DFT-PBEsol gives a neutral Pt vacancy (site 3 of 5) in Mg3Pt12Ge (P4/mmm) (32-atom cell, from the pure elements) a formation energy E_f of 1.95 eV.
BEEF-vdW gives Mg3Ru3Ga2B (No. 157) a density of electronic states g(E) within roughly 0.4 eV on either side of the Fermi level of 0.542 states/eV per atom.
r2SCAN+SOC gives the (010) surface of Zr2Ta3Ge4 (P21/c) (3.5 Å film) an E_vac − EF of 4.10 eV.
r2SCAN+D4 gives oxygen-site phosphorus (P_O) (site 2 of 3) in Ca3TeO6 (No. 14) (1 out of 24) a computed max. energy gap near EF of 1.945 eV and a computed highest occupied to lowest unoccupied eigenvalue gap of 0.910 eV.
PET-OMAD-S (machine-learned potential) predicts that a (001)-oriented ZrRh8Sb2 surface (No. 71) (film thickness 18.2 Å) has a surface formation energy of 1.84 J m⁻².
DFT-HSE06 gives a (110)-oriented BiGaSe3 surface (No. 11) (film thickness 13.9 Å) a computed energy band gap of 1.72 eV.
DFT-PBEsol gives iridium-site cobalt (Co_Ir) in Ca4Ir (No. 221) (1 out of 8) an energy of substitution of 1.46 eV.
DFT-r2SCAN gives the neutral silver interstitial (Ag_i) in cubic BaSi2 (48-atom supercell) a maximum host-atom displacement of 1.786 Å.
DFT (LDA) predicts that a (0001)-oriented hexagonal K3Bi surface (No. 194) (film thickness 5.4 Å) (remark: doubtful: it includes the strain energy of another functional's geometry) has a surface formation energy of 0.32 J m⁻².
HISS gives a neutral vacant tantalum site (Va_Ta) in TaNb2N3 (No. 44) (24-atom supercell) a density of electronic states g(E) within roughly 0.4 eV on either side of the Fermi level of 0.177 states/eV per atom.
DFT-HSE06 predicts that tin-site platinum (Pt_Sn) in Cu3Au-type Pd3Sn (1 out of 8) has a computed highest occupied to lowest unoccupied eigenvalue gap of 0.000 eV.
DFT-PBEsol gives a neutral vacant indium site (Va_In) (site 1 of 2) in MnPt12In3 (No. 123) (32-atom supercell) a density of electronic states g(E) within roughly 0.4 eV on either side of the Fermi level of 0.791 states/eV per atom, a spin polarisation in the vicinity of the Fermi level of 11.27 %, a net μ_spin per cell of 7.762 μ_B and a maximum site-projected spin moment of 3.705 μ_B.
DFT-HSE06 gives copper-site silver (Ag_Cu) in SrNiCuSi (No. 187) (1 out of 8) a density of electronic states g(E) within roughly 0.4 eV on either side of the Fermi level of 0.391 states/eV per atom.
DFT-HSE06 gives BaCuO4 (No. 2) a computed lowest direct bandgap of 2.212 eV.
r2SCAN+D3(BJ) predicts that a (11-20)-oriented CdCN2 surface (No. 166) (film thickness 8.8 Å) has an E_vac − E_CBM of 2.54 eV.
HSE06+D3(BJ) gives a neutral sulfur interstitial (S_i) in Hf3S4Se2 (No. 157) (27-atom supercell) a computed max. energy gap near EF of 1.676 eV and a computed highest occupied to lowest unoccupied eigenvalue gap of 1.676 eV.
GFN1-xTB (tight binding) predicts that CaMo6S8 (No. 148) has a density of electronic states g(E) within roughly 0.4 eV on either side of the Fermi level of 0.690 states/eV per atom.
DFT-HSE06 gives V4AlS8 (No. 216) a density of electronic states g(E) within roughly 0.4 eV on either side of the Fermi level of 0.472 states/eV per atom.
r2SCAN+D3(BJ) gives a neutral selenium antisite on the molybdenum site (Se_Mo) in MoVS2Se2 (No. 187) (24-atom supercell) an average outward displacement of the defect's nearest neighbors of 0.126 Å and a maximum host-atom displacement of 0.179 Å.
BEEF-vdW gives Tl2MnGeCl6 (R-3) (remark: not the ground state; doubtful: it includes the strain energy of another functional's geometry) a formation energy per atom of -1.12 eV atom⁻¹.
DFT-PBEsol predicts that Rh3Cu2Ag2 (No. 63) has a computed energy band gap of 0.00 eV.
HISS gives copper-site lithium (Li_Cu) (8-fold site) in Ca2MgCu3Sn4 (No. 21) (1 out of 9) a density of electronic states g(E) within roughly 0.4 eV on either side of the Fermi level of 0.290 states/eV per atom.
rev-vdW-DF2 gives Ti2Pt2SeS3Te4 (No. 1) (remark: doubtful: it relaxed to a cell whose proportions differ from the given one's by over 8%) a V/N of 22.6 Å³ per atom.
DFT-r2SCAN predicts that a (100)-oriented Pd4Ag3Ga surface (No. 139) (film thickness 4.2 Å) has a density of electronic states g(E) within roughly 0.2 eV on either side of the Fermi level of 0.177 states/eV per atom.